We ran PBEsol+U+SOC on an O-on-F substitution (O<sub>F</sub>) (site 2 of 2) in LiVF<sub>6</sub> (space group C2/m, monoclinic) (with 16.7% oxygen) and found that its total spin moment per cell is 1 μ_B, its max. atomic spin moment m<sub>s</sub> is 0.659 μ_B and its maximum absolute site-resolved orbital moment m<sub>orb</sub> is 0.002 μ_B. When neutral Ga on the As site (Ga<sub>As</sub>) in Ga<sub>4</sub>NP<sub>2</sub>As (space group P-4m2, tetragonal) (periodic cell with 32 atoms) is calculated with PBEsol+D3(BJ) (remark: doubtful: the moment doesn't fit the electron count, so bands are partly filled on this k-mesh), the total spin moment per cell is 0.607 μ_B and the max. atomic spin moment m<sub>s</sub> is 0.131 μ_B. We ran r2SCAN on a W-on-Si substitution (W<sub>Si</sub>) (site 1 of 5) in silicon carbide (space group P3m1, trigonal) (1 in every 20 substituted) and found that its total spin moment per cell is 1.938 μ_B and its max. atomic spin moment m<sub>s</sub> is 1.302 μ_B. When a neutral H vacancy defect (v<sub>H</sub>) (site 1 of 2) in Li<sub>2</sub>H<sub>4</sub>O<sub>2</sub>BrI (space group Pmm2, orthorhombic) (periodic cell with 40 atoms) is calculated with PBEsol, the total spin moment per cell is 1 μ_B and the max. atomic spin moment m<sub>s</sub> is 0.342 μ_B. We ran r²SCAN+rVV10 on a F-on-O substitution (F<sub>O</sub>) (4-fold site) in Na<sub>2</sub>SiTeO<sub>6</sub> (space group R3, rhombohedral) (1 in every 24 substituted) and found that its total spin moment per cell is 1 μ_B and its max. atomic spin moment m<sub>s</sub> is 0.180 μ_B. When a Cd-on-Tl substitution (Cd<sub>Tl</sub>) in Na<sub>2</sub>TlInS<sub>4</sub> (space group P2/m, monoclinic) (1 in every 4 substituted) is calculated with r²SCAN+D3(BJ), the total spin moment per cell is 0.964 μ_B and the max. atomic spin moment m<sub>s</sub> is 0.094 μ_B. When neutral vanadium on the Al site in VAl<sub>2</sub>Cl<sub>8</sub> (space group C2/c, monoclinic) (periodic cell with 44 atoms) is calculated with r2SCAN, the total spin moment per cell is 14 μ_B and the max. atomic spin moment m<sub>s</sub> is 2.607 μ_B. When a Cr-on-Si substitution (Cr<sub>Si</sub>) in silver orthosilicate (space group P4<sub>2</sub>/n, tetragonal) (1 in every 4 substituted) is calculated with PBEsol, the total spin moment per cell is 2 μ_B and the max. atomic spin moment m<sub>s</sub> is 1.232 μ_B. We ran r²SCAN+rVV10 on a neutral native Zn interstitial (Zn<sub>i</sub>) in Cd<sub>3</sub>ZnS<sub>4</sub> (space group R3m, rhombohedral) (periodic cell with 32 atoms) and found that its total spin moment per cell is 0.000 μ_B and its max. atomic spin moment m<sub>s</sub> is 0.000 μ_B. When a neutral H vacancy defect (v<sub>H</sub>) (2-fold site) in Rb<sub>2</sub>CrH<sub>5</sub> (space group P4/mmm, tetragonal) (periodic cell with 32 atoms) is calculated with TM (remark: not the ground state), the total spin moment per cell is 13 μ_B and the max. atomic spin moment m<sub>s</sub> is 3.204 μ_B. When a vanadium-on-S substitution in KCrS<sub>2</sub>O<sub>8</sub> (space group P-3, trigonal) (1 in every 6 substituted) is calculated with r2SCAN, the total spin moment per cell is 8 μ_B and the max. atomic spin moment m<sub>s</sub> is 2.257 μ_B. When a Bi-on-Te substitution (Bi<sub>Te</sub>) (site 4 of 5) in MgCd<sub>4</sub>Te<sub>5</sub> (space group R3m, rhombohedral) (1 in every 20 substituted) is calculated with HSE06 (remark: doubtful: a missing or small moment may come from starting with too little spin, or none), the total spin moment per cell is 0.000 μ_B and the max. atomic spin moment m<sub>s</sub> is 0.000 μ_B. When a neutral Ba vacancy defect (v<sub>Ba</sub>) in Ba<sub>2</sub>SrUO<sub>6</sub> (space group R-3, rhombohedral) (periodic cell with 30 atoms) is calculated with PBEsol, the total spin moment per cell is 1.968 μ_B and the max. atomic spin moment m<sub>s</sub> is 0.172 μ_B. We ran LDA on a Nb-on-Si substitution (Nb<sub>Si</sub>) in cubic barium disilicide (1 in every 16 substituted) and found that its total spin moment per cell is 2.996 μ_B and its max. atomic spin moment m<sub>s</sub> is 1.249 μ_B. We ran rVV10 on a neutral Te interstitial in WMo2VTe8 (space group P3m1) (36-atom cell) (remark: doubtful: the moment doesn't fit the electron count, so bands are partly filled on this k-mesh) and found that its total spin moment per cell is 2.804 μ_B and its max. atomic spin moment m<sub>s</sub> is 0.983 μ_B. When a neutral native F interstitial (F<sub>i</sub>) in RbAuF<sub>6</sub> (space group R-3, rhombohedral) (periodic cell with 24 atoms) is calculated with PBEsol, the total spin moment per cell is 1 μ_B and the max. atomic spin moment m<sub>s</sub> is 0.502 μ_B. We ran r²SCAN+D3(BJ)-ATM on a Cd-on-Al substitution (Cd<sub>Al</sub>) in LuAP (space group Imma, orthorhombic) (1 in every 8 substituted) and found that its total spin moment per cell is 1 μ_B and its max. atomic spin moment m<sub>s</sub> is 0.144 μ_B. When a neutral Cd vacancy defect (v<sub>Cd</sub>) (site 4 of 6) in Cd<sub>6</sub>ZnS<sub>4</sub>Se<sub>3</sub> (space group R3m, rhombohedral) (periodic cell with 42 atoms) is calculated with r²SCAN+D4 (remark: doubtful: the moment doesn't fit the electron count, so bands are partly filled on this k-mesh), the total spin moment per cell is 1.194 μ_B and the max. atomic spin moment m<sub>s</sub> is 0.202 μ_B. When a Cl-on-Te substitution (Cl<sub>Te</sub>) (3-fold site) in a sheet of arsenic tritelluride (with 16.7% chlorine) is calculated with HSE06 (remark: doubtful), the total spin moment per cell is 0.000 μ_B and the max. atomic spin moment m<sub>s</sub> is 0.000 μ_B. We ran PBEsol on a neutral K vacancy defect (v<sub>K</sub>) (site 1 of 2) in KFeSSe (space group P2, monoclinic) (periodic cell with 48 atoms) (remark: doubtful) and found that its total spin moment per cell is 0.213 μ_B and its max. atomic spin moment m<sub>s</sub> is 2.507 μ_B. When a S-on-O substitution (S<sub>O</sub>) (site 1 of 2) in kotoite-type Mn<sub>3</sub>B<sub>2</sub>O<sub>6</sub> (1 in every 24 substituted) is calculated with AM05+U (remark: not the ground state), the total spin moment per cell is 60 μ_B and the max. atomic spin moment m<sub>s</sub> is 4.674 μ_B. We ran vdW-DF-C09 on a neutral Bi interstitial in Sr4Bi2O (space group P21/m) (28-atom cell) (remark: doubtful: the moment doesn't fit the electron count, so bands are partly filled on this k-mesh) and found that its total spin moment per cell is 0.546 μ_B and its max. atomic spin moment m<sub>s</sub> is 0.158 μ_B. We ran mBEEF on a Co-on-Be substitution (Co<sub>Be</sub>) in α-beryllia (1 in every 36 substituted) and found that its total spin moment per cell is 3.001 μ_B and its max. atomic spin moment m<sub>s</sub> is 2.556 μ_B. When As substituting for Se (site 1 of 2) in Mo2S3Se (space group R3m) (1 in 6) is calculated with r2SCAN (remark: doubtful), the total spin moment per cell is 0.252 μ_B and the max. atomic spin moment m<sub>s</sub> is 0.048 μ_B.